{"compound": "rhombohedral ZrTaC", "space_group": "R3m", "method": "PBEsol", "minimum optical phonon frequency ω_min at the Γ point (imaginary modes negative) [1/cm]": 160.2}
{"compound": "TiIrCuAl6", "space_group": "P4mm", "method": "PBEsol", "minimum optical phonon frequency ω_min at the Γ point (imaginary modes negative) [1/cm]": 82.84}
{"compound": "K2MgSiS4", "space_group": "I-42m", "method": "HSE06", "minimum optical phonon frequency ω_min at the Γ point (imaginary modes negative) [1/cm]": 74.03}
{"compound": "tetragonal TiAu2Cu", "space_group": "P4mm", "method": "SevenNet-l3i5 (machine-learned potential)", "minimum optical phonon frequency ω_min at the Γ point (imaginary modes negative) [1/cm]": 63.65}